r2SCAN+rVV10 predicts that the (001) surface of Sc2TeSe2 (space group Immm) (ending in half a plane of Te over Sc) has an outer atoms move out from slab middle (Te) of -0.10 Å.
r2SCAN with HSE06 band edges gives the point defect Lu_Ba in Ba3Lu4O9 (space group R32) (site 3a at 0 0 0) (remark: The perfect crystal gains by a distortion that a defect or a carrier set off in another calculation, so it is probably unstable at 0 K, and these numbers are for the undistorted form; From another starting structure this defect rearranged the whole cell, so a lower form exists, its energies are upper limits, and its levels may be wrong) a transition level above valence band (+1/0) of 4.08 eV and a transition level below conduction band (+1/0) of 0.62 eV.
r²SCAN predicts that a random substitutional alloy of CoxRh1−xGa (x = 0.733) (space group Pm-3m) has a mean sizes of spin moments in atomic spheres (Co) of 0.87 μB and a mean sizes of spin moments in atomic spheres (Rh) of 0.07 μB.
r2SCAN+rVV10 predicts that IrWTe4 (space group Cm) has a net magnetic moment of 0.00 μB/atom.
r²SCAN predicts that a dilute Si solute in Sc4SeS2 (space group R-3m) (remark: it replaces Se; with a chemical potential of -3.82 eV for the replaced atom) has a heat of solution from its element of -1.86 eV.
r2SCAN+rVV10 with HSE06 band edges predicts that Al vacancy in Cu2InAlTe4 (space group I-4) (in the growth that favours it most) has a formation energy with Fermi level at valence band top (charge 0) of 2.09 eV, a formation energy with Fermi level at valence band top (charge -1) of 2.19 eV, a formation energy with Fermi level at valence band top (charge -2) of 2.61 eV and a formation energy with Fermi level at valence band top (charge -3) of 3.38 eV.
r2SCAN+rVV10 predicts that the (100) surface of PbTe3 (space group P4/nmm) (ending in PbTe3 over PbTe3) has a work function of 4.61 eV.
HSE predicts that the (Sr_Hf + La_Hf) complex in monoclinic HfO2 (remark: the host may rearrange around La_Hf–Sr_Hf(0); the host may rearrange around La_Hf(+2); the host may rearrange around Sr_Hf(+2)) has a binding energy (positive if they attract) (Fermi level at the host's own trapped hole's level) of -0.39 eV.
HSE predicts that the (Mg_Ti + Al_Ti) complex in anatase TiO2 (space group I4_1/amd) (remark: the host may rearrange around Al_Ti–Mg_Ti(+1); a lower state of Al_Ti–Mg_Ti(+1) may be missing; the host may rearrange around Al_Ti–Mg_Ti(0)) has a transition level above valence band (+1/0) of 0.92 eV and a transition level below conduction band (+1/0) of 2.73 eV.
r2SCAN with HSE06 band edges predicts that the point defect V_Na in NaLaGa4S8 (space group Fddd) (remark: further charges may be stable) has a transition level above valence band (0/-1) of 0.52 eV and a transition level below conduction band (0/-1) of 2.70 eV.
r²SCAN gives the (11-1) surface of Ba2SrIrO6 (space group C2/m) (ending in O over SrIrO2, from the bulk band edges) an electron affinity of 3.46 eV.
r²SCAN predicts that a (10-11)-oriented PrNi4B surface (space group P6/mmm) (outermost layer Pr, subsurface Ni and, on the other side, outermost layer Ni, subsurface Ni and 2 Ni) has a mean surface energy of 1.91 J/m² and a mean tensile surface stress averaged over directions of 1.8 N/m.
r2SCAN with HSE06 band edges predicts that the point defect F_S in AgBiSCl2 (space group Cmcm) has an emission width at 300 K (hole capture at charge 0) of 0.54 eV.
r2SCAN with HSE06 band edges gives the point defect As_Se in AgBSe2 (space group I-42d) (in the growth that favours it most) a formation energy with Fermi level in mid gap of 0.99 eV.
r²SCAN predicts that a (110)-oriented Pr2TiO5 surface (space group Pnma) (outermost layer half a layer of O, subsurface Pr, Pr, Ti, 3 O, 3 O, Ti, Pr, Pr, 4 O and Pr) (remark: 4f levels left out) has a tensile surface stress averaged over directions of 1.0 N/m.
r2SCAN+rVV10 gives a random alloy of Mo0.65Mn0.35Te2 (space group P63/mmc) a mean sizes of spin moments in atomic spheres (Mo) of 0.37 μB, a mean sizes of spin moments in atomic spheres (Mn) of 3.33 μB and a mean sizes of spin moments in atomic spheres (Te) of 0.06 μB.
r²SCAN predicts that a (100)-oriented cubic Pb2MgTeO6 surface (outermost layer half a layer of Pb2O2, subsurface MgTeO4, from the bulk band edges) has an electron affinity of 3.02 eV.
r2SCAN+rVV10 with HSE06 band edges predicts that the point defect V_In in ZnInGeAs3 (space group Cm) (in the growth that favours it most) (remark: further charges may be stable) has a formation energy with Fermi level in mid gap of 1.99 eV.
r²SCAN gives a (010)-oriented SnB5O7F3 surface (space group Cmc2_1) (outermost layer 2 F, subsurface F) an outer atoms move out from slab middle (F) of -0.21 Å.
HSE predicts that the point defect Br_Se in Hg2P2Se6 (space group C2/c) (site 8f at 0.21 0.11 0.16) has a transition level above valence band (+1/-1) of 1.31 eV and a transition level below conduction band (+1/-1) of 0.59 eV.
HSE predicts that the (Mg_Si + Ge_Si) complex in beta-Si3N4 has a net spin moment (charge 0) of 0 μB and a net spin moment (charge -1) of 1 μB.
r²SCAN predicts that a (001)-oriented KPr(SO4)2 surface (space group P-1) (outermost layer O, subsurface SO and O) has a surface energy of 0.41 J/m2.
r2SCAN+rVV10 with HSE06 band edges gives the point defect H_i in BiInS3 (space group P2_1/m) a transition level above valence band (+1/-1) of 1.70 eV and a transition level below conduction band (+1/-1) of 0.27 eV.
r²SCAN gives a (0001)-oriented BaCaCr2O8 surface (space group P-3m1) (outermost layer half a layer of Ba, subsurface O) a surface energy of 0.56 J/m2.